Formula, Space group, System, Functional, Remark, Result
VSnS3Se, No. 8, -, DFT-LDA, -, density of states within about 0.2 eV of the Fermi level 0.516 states/eV per atom; spin polarisation near the Fermi level 38.52 %; largest spin moment on one atom 0.805 μB
MnWSi2, Amm2, "(010) surface, 9.0 Å film", DFT (PBEsol), doubtful, density of states within about 0.2 eV of the Fermi level 1.030 states/eV per atom
Fe, Fm-3m, "(001) surface, 18.7 Å film", r2SCAN+rVV10, doubtful, density of states within about 0.2 eV of the Fermi level 1.814 states/eV per atom
Ni3Sn3Bi, No. 8, -, r2SCAN meta-GGA, -, density of states within about 0.2 eV of the Fermi level 0.425 states/eV per atom
CaPd2Si2, I4/mmm, -, r2SCAN meta-GGA, -, density of states within about 0.2 eV of the Fermi level 0.484 states/eV per atom
tetragonal Mn2As, -, "(001) face, d_slab = 6.3 Å", r2SCAN meta-GGA, -, density of states within about 0.2 eV of the Fermi level 0.555 states/eV per atom; spin polarisation near the Fermi level 31.71 %; largest spin moment on one atom 3.865 μB
NiCuAl2, No. 123, -, DFT-LDA, -, density of states within about 0.2 eV of the Fermi level 0.220 states/eV per atom; mean Fermi velocity 9.447 10⁵ m/s
WGeSi, No. 63, "(001) face, d_slab = 9.3 Å", DFT (PBE), -, density of states within about 0.2 eV of the Fermi level 0.642 states/eV per atom
WMo2, -, "(001) slab, ~13 Å thick ({110} of the parent cubic lattice)", PW91, -, density of states within about 0.2 eV of the Fermi level 0.777 states/eV per atom
tetragonal BaFe2As2, No. 139, "(100) face, d_slab = 11.7 Å", DFT (PBE), doubtful, density of states within about 0.2 eV of the Fermi level 1.123 states/eV per atom
NbSe2, P63/mmc, "sheet, 2 layers", LDA (VWN), -, density of states within about 0.2 eV of the Fermi level 0.897 states/eV per atom
VMnB2, No. 38, "(010) face, d_slab = 4.5 Å", DFT-LDA, doubtful, density of states within about 0.2 eV of the Fermi level 0.828 states/eV per atom; spin polarisation near the Fermi level -14.13 %; largest spin moment on one atom 2.814 μB
NbWS4, No. 8, "freestanding sheet, 2 monolayers", DFT (PBE), -, density of states within about 0.2 eV of the Fermi level 0.455 states/eV per atom
Co, -, "(001) slab, approximately 14 Å thick, with Fe on the outermost Co sites", LDA (VWN), -, density of states within about 0.2 eV of the Fermi level 1.229 states/eV per atom; spin polarisation near the Fermi level -65.05 %; largest spin moment on one atom 2.626 μB
CaNiZnP2, I-4m2, "(100) surface, 7.7 Å film", DFT (PBEsol), doubtful, density of states within about 0.2 eV of the Fermi level 0.491 states/eV per atom
AuSe, No. 12, "(010) face, d_slab = 5.6 Å", DFT (PBE), -, density of states within about 0.2 eV of the Fermi level 0.402 states/eV per atom
C54-TiSi2, -, "(100) face, d_slab = 3.6 Å", DFT (PBEsol), -, density of states within about 0.2 eV of the Fermi level 0.642 states/eV per atom
Ba2N, No. 166, "(11-20) face, d_slab = 9.8 Å", AM05, -, density of states within about 0.2 eV of the Fermi level 0.375 states/eV per atom
FeTi2S4, No. 12, "(001) face, d_slab = 5.1 Å", DFT (PBE), doubtful, density of states within about 0.2 eV of the Fermi level 0.682 states/eV per atom
AgCu2Sn, No. 11, "(100) face, d_slab = 10.0 Å", DFT-LDA, -, density of states within about 0.2 eV of the Fermi level 0.360 states/eV per atom
TiTaGe2Si2, No. 22, "(110) face, d_slab = 4.2 Å", DFT (PBEsol), -, density of states within about 0.2 eV of the Fermi level 0.465 states/eV per atom
RuCuAl4, I422, "(100) surface, 5.9 Å film", DFT (PBEsol), -, density of states within about 0.2 eV of the Fermi level 0.714 states/eV per atom
TiWCN, P3m1, "(11-20) surface, 5.7 Å film", DFT-LDA, -, density of states within about 0.2 eV of the Fermi level 0.676 states/eV per atom
HfTiN2, P4/mmm, -, DFT (PBE), -, density of states within about 0.2 eV of the Fermi level 0.415 states/eV per atom; mean Fermi velocity 7.323 10⁵ m/s
CaF2-type FeSi2, -, "(111) face, d_slab = 6.2 Å", DFT (PBE), -, density of states within about 0.2 eV of the Fermi level 0.781 states/eV per atom; largest spin moment on one atom 0.000 μB
LiAl3, No. 139, "(100) face, d_slab = 8.1 Å", DFT (PBE), -, density of states within about 0.2 eV of the Fermi level 0.381 states/eV per atom
LaC2, -, "(001) film, about 13 Å thick, with I for the outermost C", r2SCAN meta-GGA, -, density of states within about 0.2 eV of the Fermi level 0.261 states/eV per atom
Ru2PtNi, No. 99, "(110) face, d_slab = 7.6 Å", DFT (PBEsol), -, density of states within about 0.2 eV of the Fermi level 1.359 states/eV per atom
CrAlB3, No. 8, -, DFT-LDA, doubtful, density of states within about 0.2 eV of the Fermi level 0.165 states/eV per atom
Mn2ZnS3, No. 71, "(001) face, d_slab = 16.0 Å", DFT (PBEsol), not the ground state, density of states within about 0.2 eV of the Fermi level 0.439 states/eV per atom; spin polarisation near the Fermi level -16.55 %; largest spin moment on one atom 3.905 μB
TiN, -, "(110) slab, approximately 8 Å thick, with Ta on the outermost Ti sites", DFT (PBE), -, density of states within about 0.2 eV of the Fermi level 0.577 states/eV per atom
In2PSb, P3m1, -, DFT (PBE), -, density of states within about 0.2 eV of the Fermi level 0.051 states/eV per atom